Calculated properties

| crystal | symmetry | functional | result |
|---|---|---|---|
| Zn10ScBa | Pmmm | r²SCAN | nearest-neighbour Zn–Zn distance 2.51 Å; minimum scandium–zinc bond distance d_min 2.90 Å; minimum barium–zinc bond distance d_min 3.23 Å |
| IrFe2Nb | P4/mmm | r²SCAN | minimum iron–iridium bond distance d_min 2.66 Å; minimum niobium–iron bond distance d_min 2.66 Å |
| Pd3SrTe | I4mm | r²SCAN | minimum palladium–tellurium bond distance d_min 2.55 Å; minimum strontium–palladium bond distance d_min 3.31 Å |
| AlSc3Te6 | Cmc21 | r2SCAN+rVV10 | minimum aluminum–tellurium bond distance d_min 2.60 Å; minimum scandium–tellurium bond distance d_min 2.91 Å |
| Al3Ga2RuSc3 | P-62m | r²SCAN | minimum gallium–aluminum bond distance d_min 2.60 Å; minimum ruthenium–aluminum bond distance d_min 2.60 Å; minimum scandium–ruthenium bond distance d_min 2.78 Å |
| TlNa2K3F6 | C2/m | r²SCAN | minimum sodium–fluorine bond distance d_min 2.35 Å; minimum potassium–fluorine bond distance d_min 2.51 Å; minimum thallium–fluorine bond distance d_min 2.66 Å |
| Co9YGe4 | I4/mcm | r²SCAN | nearest-neighbour Co–Co distance 2.29 Å; minimum cobalt–germanium bond distance d_min 2.33 Å; minimum yttrium–cobalt bond distance d_min 3.21 Å |
| In2AuCa3 | P4/mmm | r²SCAN | minimum calcium–gold bond distance d_min 3.15 Å; minimum calcium–indium bond distance d_min 3.30 Å |
| Ti3Zn | Pmmn | r²SCAN | nearest-neighbour Ti–Ti distance 2.73 Å; minimum titanium–zinc bond distance d_min 2.77 Å |
| Mn2CoLi3O6 | C2 | r2SCAN+U | minimum manganese–oxygen bond distance d_min 1.89 Å; minimum lithium–oxygen bond distance d_min 2.01 Å; minimum cobalt–oxygen bond distance d_min 2.06 Å |
| Tl2EuSr | P4/mmm | r²SCAN | minimum europium–thallium bond distance d_min 3.41 Å; minimum strontium–thallium bond distance d_min 3.54 Å |
| NaLi5Sn4 | R3m | r²SCAN | nearest-neighbour Li–Li distance 2.61 Å; minimum lithium–tin bond distance d_min 2.76 Å; nearest-neighbour Sn–Sn distance 2.80 Å; minimum sodium–lithium bond distance d_min 2.87 Å |